Computed values

Sr2PdSnO6 [No. 14]; DFT-r2SCAN; b-axis electron effective mass 1.1 mₑ; conduction-band effective mass normal to the (001) plane 1.3 mₑ; a-axis electron effective mass 1.3 mₑ
HgTeCl [No. 12]; r²SCAN+rVV10; b-axis electron effective mass 0.13 mₑ; electron mass 9° off the [101] direction 0.28 mₑ; electron mass 18° off the [10−1] direction 0.37 mₑ
Sb4O5Br2 [No. 14]; DFT-r2SCAN; electron mass 6° off the a-axis 0.69 mₑ; b-axis electron effective mass 0.80 mₑ; m_e* (6° from c*) 2.5 mₑ
AgAlS2 (silver aluminum disulfide) [No. 160]; DFT-r2SCAN; electron effective mass in the ab plane 0.31 mₑ; effective mass of electrons along the crystallographic c axis 0.17 mₑ
GeNF [No. 36]; r²SCAN+rVV10; a-axis electron effective mass 0.27 mₑ; effective mass of electrons along the crystallographic c axis 0.29 mₑ; b-axis electron effective mass 0.75 mₑ
CsMgSb [No. 129]; r²SCAN+rVV10; electron effective mass in the ab plane 0.25 mₑ; effective mass of electrons along the crystallographic c axis 1.1 mₑ
C19H19FeN [P21]; r²SCAN+rVV10; b-axis electron effective mass 7.1 mₑ; electron mass 17° off the [10−1] direction 14 mₑ; electron mass in a direction 35° away from the perpendicular to the b–c plane 38 mₑ
Y2Br2F [No. 12]; r²SCAN+rVV10; b-axis electron effective mass 1.0 mₑ; effective mass of electrons along the crystallographic c axis 1.4 mₑ; effective electron mass along a* 12 mₑ
KYGeSe3 [No. 11]; r²SCAN+rVV10; b-axis electron effective mass 0.15 mₑ; electron mass 4° off the a-axis 1.3 mₑ; m_e* (4° from c*) 20 mₑ
CaIn2S4 (calcium indium sulfide) [No. 63]; DFT-r2SCAN; effective mass of electrons along the crystallographic c axis 0.19 mₑ; a-axis electron effective mass 0.36 mₑ; b-axis electron effective mass 1.6 mₑ
Li2Ga7 [No. 8]; DFT-r2SCAN; a-axis electron effective mass 0.16 mₑ; b-axis electron effective mass 0.31 mₑ; conduction-band effective mass normal to the (001) plane 0.61 mₑ
LiTlSnSe2 [No. 12]; r²SCAN+rVV10; b-axis electron effective mass 0.20 mₑ; electron m* at 16° relative to the c axis 0.32 mₑ; electron mass in a direction 16° away from the perpendicular to the b–c plane 0.69 mₑ
Sr2CrWO6 [No. 14]; r²SCAN+U; b-axis electron effective mass 0.46 mₑ; electron mass 2° off the a-axis 0.51 mₑ; m_e* (2° from c*) 6.8 mₑ
Cs2PrErSe4 [No. 10]; r²SCAN+rVV10; b-axis electron effective mass 0.40 mₑ; electron mass in a direction 6° away from the perpendicular to the b–c plane 0.50 mₑ; electron m* at 6° relative to the c axis 0.63 mₑ
SiH3F (silyl fluoride) [No. 14]; r²SCAN+rVV10; electron m* at 6° relative to the c axis 0.55 mₑ; electron mass in a direction 6° away from the perpendicular to the b–c plane 0.88 mₑ; b-axis electron effective mass 1.4 mₑ
NaCu3O2 [No. 72]; DFT-r2SCAN; effective mass of electrons along the crystallographic c axis 0.88 mₑ; b-axis electron effective mass 1.9 mₑ; a-axis electron effective mass 1.9 mₑ
MnZrSnO6 [P42nm]; r²SCAN+U; electron effective mass in the ab plane 0.86 mₑ; effective mass of electrons along the crystallographic c axis 3.2 mₑ
C7H5ClN4O [P21/c]; r²SCAN+rVV10; electron mass 16° off the a-axis 4.1 mₑ; b-axis electron effective mass 8.2 mₑ; m_e* (16° from c*) 8.4 mₑ
Na5Pr4Ge4O16F [No. 82]; DFT-r2SCAN; electron effective mass in the ab plane 0.47 mₑ; effective mass of electrons along the crystallographic c axis 0.49 mₑ
Ag3PtRh3O8 [No. 12]; DFT-r2SCAN; b-axis electron effective mass 0.50 mₑ; conduction-band effective mass normal to the (001) plane 0.59 mₑ; a-axis electron effective mass 1.4 mₑ
CsFe(SeO3)(SeO4) [No. 155]; r²SCAN+U; electron effective mass in the ab plane 7.6 mₑ
BaPb2F6 [C2/m]; DFT-r2SCAN; b-axis electron effective mass 0.57 mₑ; electron mass 10° off the a-axis 1.5 mₑ; m_e* (10° from c*) 3.5 mₑ
CuBrCl [No. 36]; r²SCAN+rVV10; a-axis electron effective mass 5.5 mₑ; effective mass of electrons along the crystallographic c axis 6.6 mₑ
Cs3RbZn2Cl8 [No. 164]; r²SCAN+rVV10; electron effective mass in the ab plane 0.43 mₑ; effective mass of electrons along the crystallographic c axis 0.42 mₑ
Cs4Pm3YS8 [R-3m]; r²SCAN+rVV10; electron effective mass in the ab plane 0.46 mₑ; effective mass of electrons along the crystallographic c axis 0.59 mₑ
TeOF2 [P21]; DFT-r2SCAN; electron m* at 26° relative to the c axis 1.1 mₑ; electron mass in a direction 26° away from the perpendicular to the b–c plane 3.3 mₑ; b-axis electron effective mass 4.3 mₑ
CsGaThS4 [No. 11]; r²SCAN+rVV10; b-axis electron effective mass 0.80 mₑ; a-axis electron effective mass 0.99 mₑ; conduction-band effective mass normal to the (001) plane 24 mₑ
SbF5 [I4/m]; r²SCAN+rVV10; electron effective mass in the ab plane 0.94 mₑ; effective mass of electrons along the crystallographic c axis 0.67 mₑ
CoGaCrO4 [P4122]; r²SCAN+U; electron effective mass in the ab plane 1.3 mₑ; effective mass of electrons along the crystallographic c axis 5.9 mₑ
C14H17ClN2 [No. 2]; r²SCAN+rVV10; electron mass in a direction 12° away from the perpendicular to the b–c plane 1.6 mₑ; electron m* at 8° relative to the c axis 2.3 mₑ; electron effective mass at 8° from the normal to the ac plane 12 mₑ
CoAu2InO6 [No. 15]; r²SCAN+U; electron mass 5° off the a-axis 1.5 mₑ; m_e* (5° from c*) 2.5 mₑ; b-axis electron effective mass 3.7 mₑ
GaPO4 [I-4]; DFT-r2SCAN; electron effective mass in the ab plane 0.57 mₑ; effective mass of electrons along the crystallographic c axis 0.53 mₑ